Relaxed structures from a DFT study of these cases:
- H in place of one Si atom in the top plane of the Ni/Si-terminated NiSi(010) surface; axes b < a < c, H sits at the side of the vacancy
- H in place of one Si atom 1.6 Å below the Ni/Si-terminated NiSi(010) surface; axes b < a < c, H sits at the side of the vacancy
- H in place of one Si atom 3.3 Å below the Ni/Si-terminated NiSi(010) surface; axes b < a < c, H sits at the side of the vacancy
- H in place of one Si atom 5.0 Å below the Ni/Si-terminated NiSi(010) surface; axes b < a < c, H sits at the side of the vacancy

They can include metastable forms, forms that only their symmetry keeps from distorting, and reference structures, such as a clean host or a free molecule. Many lattices were held, and may come from another functional. Learned potentials proposed many of the starting structures, and made any amorphous part.

A slab (1 H, 28 Ni and 27 Si atoms), relaxed in rev-vdW-DF2 with the first 16 atoms held:
56
Lattice="7.6088 0 0 -0.6272 7.5829 0 0 0 23.6" pbc="T T F"
Ni 6.301 1.15 5.5
Ni 0.941 2.583 5.5
Si 3.208 2.787 5.5
Si 6.317 3.427 5.5
Ni 2.183 4.942 5.5
Ni 4.431 6.374 5.5
Si 6.699 6.578 5.5
Si 2.199 7.218 5.5
Si 4.782 0.365 7.181
Si 0.283 1.005 7.181
Ni 2.55 1.209 7.181
Ni 4.799 2.641 7.181
Si 0.664 4.156 7.181
Si 3.774 4.796 7.181
Ni 6.041 5 7.181
Ni 0.681 6.433 7.181
Si 3.196 2.791 8.835
Si 6.321 3.414 8.834
Si 6.685 6.586 8.831
Si 2.208 7.199 8.826
Ni 6.291 1.143 8.87
Ni 0.929 2.573 8.872
Ni 2.171 4.927 8.87
Ni 4.423 6.362 8.869
Si 4.764 0.373 10.514
Si 0.286 0.987 10.527
Ni 2.551 1.203 10.499
Ni 4.796 2.647 10.523
Si 0.649 4.153 10.535
Si 3.784 4.771 10.516
Ni 6.052 5.001 10.507
Ni 0.679 6.436 10.503
Ni 4.437 6.37 12.144
Ni 6.298 1.145 12.173
Ni 0.91 2.566 12.205
Si 3.164 2.781 12.182
Si 6.329 3.425 12.188
Ni 2.188 4.923 12.154
Si 6.709 6.598 12.202
Si 2.186 7.193 12.173
Si 4.749 0.368 13.8
Ni 2.526 1.168 13.844
Ni 4.784 2.635 13.761
Si 3.829 4.803 13.845
Ni 6.063 5.026 13.781
Ni 0.707 6.463 13.821
Si 0.24 0.904 13.929
Si 0.637 4.217 13.866
Ni 0.888 2.553 15.322
Ni 2.206 4.905 15.338
Ni 6.159 1.177 15.351
Si 3.165 2.838 15.405
Si 6.34 3.449 15.421
Ni 4.444 6.429 15.394
Si 2.282 7.132 15.433
H 5.626 7.354 16.117

A slab (1 H, 28 Ni and 27 Si atoms), relaxed in rev-vdW-DF2 with the first 16 atoms held:
56
Lattice="7.6088 0 0 -0.6272 7.5829 0 0 0 23.6" pbc="T T F"
Ni 6.301 1.15 5.5
Ni 0.941 2.583 5.5
Si 3.208 2.787 5.5
Si 6.317 3.427 5.5
Ni 2.183 4.942 5.5
Ni 4.431 6.374 5.5
Si 6.699 6.578 5.5
Si 2.199 7.218 5.5
Si 4.782 0.365 7.181
Si 0.283 1.005 7.181
Ni 2.55 1.209 7.181
Ni 4.799 2.641 7.181
Si 0.664 4.156 7.181
Si 3.774 4.796 7.181
Ni 6.041 5 7.181
Ni 0.681 6.433 7.181
Si 3.2 2.802 8.831
Si 6.321 3.411 8.833
Si 6.688 6.574 8.838
Si 2.212 7.195 8.82
Ni 6.286 1.134 8.879
Ni 0.932 2.581 8.871
Ni 2.175 4.929 8.872
Ni 4.424 6.359 8.865
Si 0.294 0.982 10.499
Ni 2.549 1.21 10.467
Ni 4.787 2.638 10.513
Si 0.651 4.179 10.531
Si 3.789 4.806 10.539
Ni 6.05 4.994 10.511
Ni 0.691 6.447 10.528
Si 4.761 0.334 10.554
Ni 6.291 1.136 12.084
Ni 0.921 2.589 12.135
Si 3.181 2.756 12.167
Si 6.294 3.393 12.191
Ni 2.204 4.934 12.193
Ni 4.398 6.343 12.243
Si 6.654 6.611 12.171
Si 2.264 7.243 12.16
Si 0.183 1.018 13.794
Ni 2.433 1.233 13.768
Ni 4.749 2.49 13.785
Si 0.627 4.177 13.82
Si 3.873 4.697 13.845
Ni 6.075 5.024 13.804
Ni 0.699 6.452 13.765
Si 2.643 7.132 14.847
Ni 0.842 2.56 15.337
Si 3.101 2.79 15.341
Ni 2.188 4.926 15.27
Ni 4.581 6.33 15.316
Ni 6.241 1.057 15.406
Si 6.304 3.322 15.351
Si 6.788 6.657 15.404
H 4.981 0.159 16.045

A slab (1 H, 28 Ni and 27 Si atoms), relaxed in rev-vdW-DF2 with the first 16 atoms held:
56
Lattice="7.6088 0 0 -0.6272 7.5829 0 0 0 23.6" pbc="T T F"
Ni 6.301 1.15 5.5
Ni 0.941 2.583 5.5
Si 3.208 2.787 5.5
Si 6.317 3.427 5.5
Ni 2.183 4.942 5.5
Ni 4.431 6.374 5.5
Si 6.699 6.578 5.5
Si 2.199 7.218 5.5
Si 4.782 0.365 7.181
Si 0.283 1.005 7.181
Ni 2.55 1.209 7.181
Ni 4.799 2.641 7.181
Si 0.664 4.156 7.181
Si 3.774 4.796 7.181
Ni 6.041 5 7.181
Ni 0.681 6.433 7.181
Si 3.196 2.794 8.834
Si 6.317 3.408 8.834
Si 6.694 6.584 8.841
Si 2.217 7.197 8.822
Ni 6.289 1.136 8.87
Ni 0.927 2.571 8.869
Ni 2.175 4.929 8.867
Ni 4.43 6.366 8.871
Si 0.272 0.977 10.533
Ni 2.542 1.197 10.474
Ni 4.788 2.636 10.522
Si 0.654 4.17 10.519
Si 3.794 4.802 10.52
Ni 6.065 5.001 10.503
Ni 0.696 6.451 10.527
Si 4.782 0.353 10.558
Si 3.13 2.769 12.127
Si 6.345 3.384 12.136
Ni 6.312 1.102 12.213
Ni 0.91 2.57 12.158
Ni 2.172 4.959 12.155
Ni 4.432 6.334 12.179
Si 6.726 6.588 12.225
Si 2.269 7.258 12.196
H 5.209 0.987 13.516
Ni 4.726 2.588 13.673
Ni 6.066 4.948 13.733
Si 3.831 4.729 13.753
Si 0.296 1.024 13.921
Ni 2.539 1.234 13.864
Si 0.651 4.205 13.867
Ni 0.788 6.485 13.881
Ni 5.888 0.871 15.024
Si 2.932 7.184 14.984
Si 6.275 3.229 15.345
Ni 2.255 4.952 15.317
Si 6.678 6.619 15.337
Ni 0.917 2.624 15.374
Si 3.219 2.868 15.423
Ni 4.622 5.903 15.532

A slab (1 H, 28 Ni and 27 Si atoms), relaxed in rev-vdW-DF2 with the first 16 atoms held:
56
Lattice="7.6088 0 0 -0.6272 7.5829 0 0 0 23.6" pbc="T T F"
Ni 6.301 1.15 5.5
Ni 0.941 2.583 5.5
Si 3.208 2.787 5.5
Si 6.317 3.427 5.5
Ni 2.183 4.942 5.5
Ni 4.431 6.374 5.5
Si 6.699 6.578 5.5
Si 2.199 7.218 5.5
Si 4.782 0.365 7.181
Si 0.283 1.005 7.181
Ni 2.55 1.209 7.181
Ni 4.799 2.641 7.181
Si 0.664 4.156 7.181
Si 3.774 4.796 7.181
Ni 6.041 5 7.181
Ni 0.681 6.433 7.181
Si 3.188 2.775 8.831
Si 6.321 3.406 8.826
Si 2.195 7.216 8.85
Ni 6.295 1.134 8.87
Ni 0.929 2.572 8.883
Ni 2.166 4.938 8.859
Ni 4.428 6.365 8.87
Si 6.707 6.583 8.853
Si 4.756 0.367 10.526
Si 0.29 0.999 10.533
Ni 4.784 2.634 10.506
Si 0.638 4.197 10.507
Si 3.763 4.727 10.481
Ni 6.046 4.984 10.483
Ni 2.566 1.215 10.551
Ni 0.702 6.474 10.568
Ni 4.413 6.264 12.026
Ni 6.276 1.164 12.14
Ni 0.946 2.612 12.125
Si 6.263 3.412 12.187
Ni 2.176 4.94 12.155
Si 6.625 6.639 12.155
Si 3.241 2.798 12.262
Si 2.336 7.243 12.291
Si 0.266 1.068 13.829
Si 0.594 4.207 13.755
Ni 5.987 5.069 13.767
Ni 0.611 6.479 13.771
Ni 2.524 1.238 13.879
Si 3.739 4.994 13.929
Ni 4.786 2.711 13.985
Ni 4.383 7.385 14.149
H 4.872 1.234 14.962
Si 2.409 7.077 15.2
Si 6.387 6.736 15.308
Ni 6.389 1.336 15.45
Ni 0.861 2.658 15.366
Si 3.058 2.972 15.403
Ni 1.99 4.939 15.362
Si 6.428 3.62 15.526

A slab (1 H, 28 Ni and 27 Si atoms), relaxed in rev-vdW-DF2 with the first 16 atoms held:
56
Lattice="7.6088 0 0 -0.6272 7.5829 0 0 0 23.6" pbc="T T F"
Ni 6.301 1.15 5.5
Ni 0.941 2.583 5.5
Si 3.208 2.787 5.5
Si 6.317 3.427 5.5
Ni 2.183 4.942 5.5
Ni 4.431 6.374 5.5
Si 6.699 6.578 5.5
Si 2.199 7.218 5.5
Si 4.782 0.365 7.181
Si 0.283 1.005 7.181
Ni 2.55 1.209 7.181
Ni 4.799 2.641 7.181
Si 0.664 4.156 7.181
Si 3.774 4.796 7.181
Ni 6.041 5 7.181
Ni 0.681 6.433 7.181
Ni 6.291 1.128 8.843
Si 6.325 3.399 8.818
Si 6.665 6.584 8.813
Si 2.195 7.229 8.849
Ni 0.942 2.575 8.867
Si 3.205 2.777 8.866
Ni 2.176 4.945 8.857
Ni 4.4 6.353 8.896
Si 4.737 0.395 10.51
Si 0.296 0.978 10.481
Ni 4.844 2.658 10.48
Si 0.663 4.167 10.505
Si 3.759 4.682 10.549
Ni 6.042 4.99 10.474
Ni 0.66 6.441 10.466
Ni 2.563 1.229 10.557
Ni 6.287 1.145 12.096
H 2.528 2.121 12.112
Ni 0.947 2.584 12.113
Si 6.328 3.405 12.137
Ni 2.151 4.963 12.126
Ni 4.418 6.337 12.11
Si 6.671 6.575 12.142
Si 2.196 7.172 12.152
Ni 2.553 1.237 13.69
Si 3.776 4.695 13.713
Si 4.775 0.418 13.752
Si 0.279 1.003 13.792
Ni 4.863 2.653 13.782
Si 0.668 4.156 13.772
Ni 6.049 4.972 13.794
Ni 0.633 6.434 13.799
Ni 4.378 6.341 15.221
Ni 0.929 2.555 15.316
Si 3.18 2.856 15.318
Ni 2.169 4.93 15.279
Si 2.264 7.214 15.313
Ni 6.279 1.097 15.353
Si 6.393 3.363 15.411
Si 6.62 6.631 15.405

A slab (1 H, 28 Ni and 27 Si atoms), relaxed in rev-vdW-DF2 with the first 16 atoms held:
56
Lattice="7.6088 0 0 -0.6272 7.5829 0 0 0 23.6" pbc="T T F"
Ni 6.301 1.15 5.5
Ni 0.941 2.583 5.5
Si 3.208 2.787 5.5
Si 6.317 3.427 5.5
Ni 2.183 4.942 5.5
Ni 4.431 6.374 5.5
Si 6.699 6.578 5.5
Si 2.199 7.218 5.5
Si 4.782 0.365 7.181
Si 0.283 1.005 7.181
Ni 2.55 1.209 7.181
Ni 4.799 2.641 7.181
Si 0.664 4.156 7.181
Si 3.774 4.796 7.181
Ni 6.041 5 7.181
Ni 0.681 6.433 7.181
Si 6.317 3.393 8.814
Si 6.677 6.586 8.823
Si 2.196 7.214 8.835
Ni 6.299 1.124 8.859
Ni 0.94 2.574 8.866
Si 3.209 2.786 8.865
Ni 2.173 4.941 8.86
Ni 4.408 6.363 8.889
Si 4.724 0.406 10.514
Si 0.314 0.984 10.507
Ni 2.559 1.216 10.483
Ni 4.845 2.666 10.493
Si 0.623 4.167 10.487
Si 3.77 4.707 10.518
Ni 6.035 4.997 10.47
Ni 0.667 6.428 10.486
Ni 6.286 1.154 12.104
Ni 0.995 2.604 12.123
H 2.466 3.299 12.059
Si 6.332 3.415 12.143
Ni 2.168 4.944 12.121
Ni 4.4 6.338 12.106
Si 6.658 6.58 12.146
Si 2.18 7.244 12.155
Si 4.764 0.405 13.765
Si 0.301 1.007 13.776
Ni 2.555 1.194 13.816
Ni 4.844 2.653 13.762
Si 0.63 4.163 13.8
Si 3.78 4.736 13.752
Ni 6.039 4.982 13.8
Ni 0.65 6.423 13.786
Ni 6.292 1.088 15.334
Ni 0.913 2.562 15.318
Si 3.176 2.87 15.315
Ni 2.159 4.922 15.301
Ni 4.395 6.346 15.271
Si 6.355 3.354 15.416
Si 6.647 6.627 15.411
Si 2.271 7.178 15.379

A slab (1 H, 28 Ni and 27 Si atoms), relaxed in rev-vdW-DF2 with the first 16 atoms held:
56
Lattice="7.6088 0 0 -0.6272 7.5829 0 0 0 23.6" pbc="T T F"
Ni 6.301 1.15 5.5
Ni 0.941 2.583 5.5
Si 3.208 2.787 5.5
Si 6.317 3.427 5.5
Ni 2.183 4.942 5.5
Ni 4.431 6.374 5.5
Si 6.699 6.578 5.5
Si 2.199 7.218 5.5
Si 4.782 0.365 7.181
Si 0.283 1.005 7.181
Ni 2.55 1.209 7.181
Ni 4.799 2.641 7.181
Si 0.664 4.156 7.181
Si 3.774 4.796 7.181
Ni 6.041 5 7.181
Ni 0.681 6.433 7.181
Ni 6.295 1.145 8.84
Ni 0.921 2.54 8.845
Si 3.169 2.807 8.813
Si 6.403 3.43 8.847
Ni 4.421 6.368 8.836
Si 6.683 6.564 8.826
Si 2.212 7.192 8.804
Ni 2.15 4.915 8.898
H 1.251 4.872 10.444
Si 4.761 0.383 10.468
Si 0.307 0.968 10.461
Ni 2.561 1.212 10.45
Ni 4.824 2.652 10.46
Si 3.816 4.763 10.458
Ni 6.021 5 10.46
Ni 0.664 6.419 10.461
Ni 2.149 4.923 11.996
Ni 6.302 1.143 12.1
Ni 0.929 2.525 12.06
Si 3.17 2.793 12.103
Si 6.405 3.429 12.068
Ni 4.416 6.378 12.099
Si 6.68 6.557 12.098
Si 2.201 7.21 12.124
Ni 4.794 2.665 13.738
Si 0.688 4.145 13.693
Si 3.74 4.801 13.724
Ni 6.028 4.981 13.746
Ni 0.666 6.421 13.739
Si 4.772 0.383 13.771
Si 0.318 1.009 13.758
Ni 2.574 1.197 13.805
Ni 6.289 1.128 15.277
Ni 0.925 2.572 15.291
Ni 2.143 4.908 15.298
Ni 4.397 6.338 15.283
Si 3.176 2.876 15.383
Si 6.413 3.401 15.355
Si 6.65 6.634 15.357
Si 2.256 7.16 15.399

A slab (1 H, 28 Ni and 27 Si atoms), relaxed in rev-vdW-DF2 with the first 16 atoms held:
56
Lattice="7.6088 0 0 -0.6272 7.5829 0 0 0 23.6" pbc="T T F"
Ni 6.301 1.15 5.5
Ni 0.941 2.583 5.5
Si 3.208 2.787 5.5
Si 6.317 3.427 5.5
Ni 2.183 4.942 5.5
Ni 4.431 6.374 5.5
Si 6.699 6.578 5.5
Si 2.199 7.218 5.5
Si 4.782 0.365 7.181
Si 0.283 1.005 7.181
Ni 2.55 1.209 7.181
Ni 4.799 2.641 7.181
Si 0.664 4.156 7.181
Si 3.774 4.796 7.181
Ni 6.041 5 7.181
Ni 0.681 6.433 7.181
Ni 6.286 1.155 8.836
Si 3.159 2.817 8.817
Si 6.383 3.423 8.822
Ni 2.157 4.921 8.843
Ni 4.433 6.369 8.848
Si 6.677 6.603 8.805
Si 2.208 7.18 8.819
Ni 0.913 2.54 8.852
Si 4.755 0.398 10.47
Si 0.294 0.967 10.464
Ni 2.548 1.212 10.454
Ni 4.822 2.671 10.461
H 0.134 4.849 10.465
Si 3.758 4.778 10.462
Ni 6.051 4.993 10.463
Ni 0.651 6.388 10.464
Ni 6.292 1.156 12.111
Ni 0.919 2.53 12.055
Si 3.162 2.807 12.104
Si 6.379 3.424 12.099
Ni 2.161 4.929 12.068
Ni 4.431 6.377 12.088
Si 6.676 6.605 12.124
Si 2.2 7.193 12.109
Si 0.677 4.143 13.703
Si 3.759 4.806 13.744
Ni 0.665 6.426 13.748
Si 4.773 0.377 13.772
Si 0.317 1.023 13.769
Ni 2.574 1.192 13.786
Ni 4.787 2.661 13.75
Ni 6.033 4.992 13.751
Ni 6.285 1.133 15.286
Ni 0.923 2.575 15.305
Ni 2.145 4.912 15.294
Ni 4.403 6.346 15.298
Si 3.169 2.869 15.383
Si 6.407 3.406 15.369
Si 6.654 6.644 15.371
Si 2.261 7.167 15.399
